Computed values

Formula; Symmetry; Functional; Colour CIELAB (L*); Colour CIELAB (a*); Colour CIELAB (b*); Colour CIELAB (C*)
Rh6AuZn5; Immm, no. 71; r2SCAN meta-GGA; 79; 0.00; 0.00; 1
YNiGa3; I-4m2, no. 119; r2SCAN meta-GGA; 74; -1; -2; 2
Y2In3; Cmce, no. 64; r2SCAN meta-GGA; 76; 0.00; -2; 2
Cu3Si; I4/mmm, no. 139; r2SCAN meta-GGA; 84; 7; 11; 13
La2PtGe3; Fmmm, no. 69; r2SCAN meta-GGA; 73; 0.00; 2; 2
Sc3Co2NiSn3; P-62m, no. 189; r2SCAN meta-GGA; 78; -1; 4; 4
Ba2In2Bi2P; C2/m, no. 12; r²SCAN+rVV10; 75; 4; -1; 4
Ca2Pt7AlAs3; I-4m2, no. 119; r2SCAN meta-GGA; 79; -1; 6; 6
W3Mo4Cr; P4/mmm, no. 123; r2SCAN meta-GGA; 81; -1; 1; 1
Ag5Zn2Al2; P-1, no. 2; r2SCAN meta-GGA; 86; 1; 2; 2
Sc4Rh2Cu3; C2/m; r2SCAN meta-GGA; 73; 7; 4; 8
Ni5Zn4; I4/mmm; r2SCAN meta-GGA; 82; 2; 8; 8
Hf2Pd2Sn; P4/mbm, no. 127; r2SCAN meta-GGA; 79; 0.00; 1; 1
Mg2Cu2Au3; Cmmm; r2SCAN meta-GGA; 89; 2; 4; 5
Au7Sb; C2/m, no. 12; r2SCAN meta-GGA; 86; 1; 7; 7
Zr3Ni4Ge2Si2; Immm, no. 71; r2SCAN meta-GGA; 76; -2; 2; 3